DFT results

When a Ga atom (with a share of the trapped electrons; neighbours O at 1.88, 1.91 and 1.93 Å; nearest metal Ga at 2.67 Å; 1.6 Å from the defect) at an O vacancy (charge 0; the missing O was bonded to 2 Ga and 1 Zn; nearest metals Ga at 1.6 Å, Ga at 1.7 Å, Zn at 2.6 Å, Ga at 3.3 Å and Zn at 3.5 Å) in amorphous InGaZnO4 with a low mass density of 5.24 g cm⁻³ is calculated with r²SCAN (remark: such values missed their lab check; a learned potential made the glass), the C_Q (e²qQ/h) of ⁷¹Ga is -11.9 MHz and the asymmetry ηQ of the quadrupole coupling tensor is 0.04.